SevenNet-l3i5 (machine-learned potential) run on hexagonal close-packed potassium metal finished: energy relative to bcc = -4.72 meV/atom
PET-OMat-S (machine-learned potential) run on hcp indium metal, relaxed from hcp finished: energy relative to bcc = -7.19 meV/atom
DFT-PBE run on Mo (space group P63/mmc) (remark: doubtful: it includes the strain energy of another functional's geometry) finished: energy relative to bcc = 444.5 meV/atom
DFT (r2SCAN) run on face-centered cubic niobium metal (remark: doubtful: it includes the strain energy of another functional's geometry) finished: energy relative to bcc = 325.6 meV/atom